DFT results

r2SCAN predicts that rhombohedral VCu<sub>3</sub>Se<sub>3</sub>S (R3m, #160) has a formation energy of -0.62 eV atom⁻¹.